DFT-PBE gives neutral V_Cd (site 6 of 6) in Cd6SSe5 (P3m1) (supercell of 36 atoms) (remark: doubtful) a total magnetization of the cell of 0.300 μB and a maximum site-projected spin moment of 0.021 μB.